CdHg3ZnS5 in Cm, Ag_{Hg} (site 3 of 3), 1 of 9 replaced by HSE06 hybrid DFT -> substitution energy E_sub 1.19 eV
TaNb2N3 in P21/m, C_{N} (next to 2 Nb and 4 Ta), 1 of 12 replaced by WC (remark: doubtful: it includes the strain energy of another functional's geometry) -> substitution energy E_sub 1.54 eV
TaPd in P4/nmm, Ca substituting for Pd, 1 in 16 by HSE06 hybrid DFT -> substitution energy E_sub 3.81 eV
Cr4Al13Si4 in I-4m2, Sn_{Si}, 1 of 8 replaced by r2SCAN meta-GGA (remark: doubtful) -> substitution energy E_sub 1.54 eV
wurtzite indium arsenide, Bi_{In}, 1 of 18 replaced by DFT (PBEsol) (remark: doubtful) -> substitution energy E_sub 1.26 eV
HgZn4Te5 in I-4m2, As_{Te} (site 1 of 3), 1 of 25 replaced by HSE06 hybrid DFT (remark: doubtful: a missing or small moment may come from starting with too little spin, or none) -> substitution energy E_sub 1.69 eV
C14 NbCo2, Ta_{Nb}, 1 of 12 replaced by SevenNet-0 (machine-learned potential) -> substitution energy E_sub -0.25 eV
Y3Sc2In2N7 in R3m, La substituting for Y (site 1 of 3), 1 in 9 by r2SCAN+D3(BJ)-ATM -> substitution energy E_sub 1.56 eV
Sc3As2Te in P63/mmc, Cl_{Te}, 1 of 8 replaced by DFT (PBEsol) -> substitution energy E_sub -0.08 eV
Zr3Nb2CN4 in Cm, W_{Nb} (next to 3 C and 3 N), 1 of 6 replaced by r2SCAN+SOC -> substitution energy E_sub 1.94 eV
K2As3 in Fmmm, Ba_{K} (8-fold site), 1 of 12 replaced by HSE06 hybrid DFT -> substitution energy E_sub -0.59 eV
TiV5W2 in I4/mmm, Hf_{Ti}, 1 of 4 replaced by HSE06 hybrid DFT -> substitution energy E_sub 0.83 eV
Zr3Fe in P4/mmm, Zn_{Fe}, 1 of 8 replaced by MACE-MPA-0 (machine-learned potential) -> substitution energy E_sub -0.18 eV
ZrMnPt2 in I4/mmm, Al substituting for Pt, 1 in 16 by DFT (PBEsol) -> substitution energy E_sub 0.64 eV
MoCu in P4/mmm, Nb_{Mo}, 1 of 16 replaced by DFT-LDA (remark: doubtful: it includes the strain energy of another functional's geometry) -> substitution energy E_sub -0.25 eV
HfSnPtS6, Al_{Pt} in a sheet, 1 of 4 replaced by PET-OMat-S (machine-learned potential) -> substitution energy E_sub -1.18 eV
MoReSn2S8 in P1, Ge_{Sn} (site 1 of 2), 1 of 6 replaced by HSE06 hybrid DFT (remark: doubtful: it includes the strain energy of another functional's geometry) -> substitution energy E_sub 0.37 eV
PtS in P42/m, Ge substituting for S, 1 in 16 by AM05 (remark: doubtful: it includes the strain energy of another functional's geometry) -> substitution energy E_sub 1.50 eV
beta1-trinickel silicide, Pt_{Si}, 1 of 8 replaced by PET-OMat-S (machine-learned potential) -> substitution energy E_sub 2.10 eV
lutetium scandate in P63/mmc, Y_{Sc}, 1 of 6 replaced by mBEEF -> substitution energy E_sub 0.12 eV
zinc-blende SiGe, Se_{Ge}, 1 of 27 replaced by vdW-DF2 (remark: doubtful: it includes the strain energy of another functional's geometry) -> substitution energy E_sub 1.45 eV
CuBS2 in I-42d, Se substituting for B, 1 in 10 by DFT (PBEsol) -> substitution energy E_sub 3.58 eV
PbSi3 in P-4m2, Ga substituting for Pb, 1 in 8 by DFT (PBEsol) -> substitution energy E_sub -0.81 eV
MgCd2HgS4 in I-42m, Cu_{Mg}, 1 of 4 replaced by r2SCAN+D3(BJ)-ATM -> substitution energy E_sub 3.35 eV